First-principles data

Q: What does HSE06 on r²SCAN geometries give for an In atom (neighbours O at 2.10, 2.12, 2.14 and 2.14 Å; nearest metal In at 3.13 Å; 2.18 Å from the defect) with the most spin in its sphere at an O vacancy (charge +1; the missing O was bonded to 2 In, 1 Ga and 1 Zn; nearest metals Ga at 1.9 Å, Zn at 2.0 Å, In at 2.2 Å, In at 2.3 Å and Ga at 3.7 Å) in melt-quenched amorphous InGaZnO₄ (quench rate 270 K/ps) (remark: a learned potential made the glass; it may ionize in a larger cell; this form is never the stable one in HSE06)?
A: The net s spin on the atom (in its PAW sphere) is 0.058 electrons, the net p spin on the atom (in its PAW sphere) is 0.021 electrons and the net d spin on the atom (in its PAW sphere) is 0.005 electrons.

Task: estimate the DFT (r2SCAN) result for an O atom (bonded to 2 In, 1 Ga and 1 Zn; 4.00 Å from the defect) at interstitial H (charge +1; as a hydroxyl; nearest metals In at 2.6 Å, In at 2.7 Å, In at 2.7 Å, Zn at 2.9 Å and Ga at 3.0 Å) in non-crystalline In–Ga–Zn oxide with [In]:[Ga]:[Zn] = 3:1:2 (remark: not checked against measurements; a learned potential made the glass; the structure isn't a minimum in HSE06; without the cell's charged background, about 0.2 eV higher per unit of positive charge; with the core hole its sign may differ).
Answer: initial-state O 1s binding-energy shift (relative to its element's mean in the defect-free film) -0.19 eV and initial-state O 1s binding-energy shift (relative to the same atom without the defect) 0.00 eV

Q: What does transition-state theory on r²SCAN+rVV10 give for the reaction B-O + NH3 → B-NH2 + H-O of one molecule with one B-O bond in BSG dielectric containing four boron atoms per 15 silicon atoms (represented by Si₃₀B₈O₇₂) (one typical scissile bond of 1.36 Å, first coordination shell of the attacked B: 3 O, of the leaving O: 1 B and 1 Si subtending 143°) (remark: not checked against measurements; the glass is a bond-switching model; may be several orders of magnitude too high; no tunnelling or back reaction)?
A: The log10 of the rate constant in s⁻¹ (once the molecule is beside the bond, 25 °C) is -11.1 and the log10 of the rate per bond in s⁻¹ (in equilibrium with the gas at 1 bar, 25 °C) is -11.1.

Q: What does r²SCAN+rVV10 give for B2H6 adsorbed on bare Ge(100) slab with buckled Ge–Ge dimers in p(2×2) periodicity (1.28 nm² periodic slab model)?
A: The molecular adsorption energy (negative if bound) is -0.38 eV.